Simulation summary

Formula; Symmetry; System; Theory; Remark; Substitution energy E_sub [eV]
BaPt₂Ga₂; I4/mmm; substitutional Sr on the Ba site (Sr(Ba)), 1/5 substitution; r²SCAN+SOC; doubtful: it includes the strain energy of another functional's geometry; -0.20